Computed values

Compound, System, Theory, Result
gaseous Ga(SiMe3)Cl2⁻, "doublet, anion of: dichloro(trimethylsilyl)gallium", ωB97X-D3(BJ), Ga–Si separation 2.420 angstrom; Ga(center)–Cl(ligand) distance 2.291 angstrom; bond angle ∠(Cl–Ga–Cl) 105 degrees; θ_min(Cl–Ga–Si) 104 degrees; ∠(Cl–Ga–Si)_max 105 degrees
the gas-phase silylation Ga(CH3)3 + SiH2Cl2 → Ga(SiHCl2)(CH3)2 + CH4, -, ωB97X-D3(BJ), interatomic distance R(Ga-Si) of the newly created bond in the first product 2.40 angstrom; Mayer bond index for the Ga-Si bond formed in the first product 0.84; Hirshfeld partial charge on the Ga atom of the first product 0.44 e; d(H–C) of the new bond in the second product 1.10 angstrom; Mayer's bond order for the new hydrogen-carbon bond in the second-listed product 1.00